| Compound | Case | Functional | Lowest Hirshfeld spin population on one dimethylamido ligand | Highest Hirshfeld spin population on one dimethylamido ligand |
|---|---|---|---|---|
| gaseous TiCp(NMe2)3⁺ | doublet, cation of: (cyclopentadienyl)tris(dimethylamido)titanium | ωB97X-D3(BJ) | 0.03 | 0.89 |
| gaseous ZrCp(NMe2)3⁺ | doublet, cation of: (cyclopentadienyl)tris(dimethylamido)zirconium | ωB97X-D3(BJ) | 0.01 | 0.92 |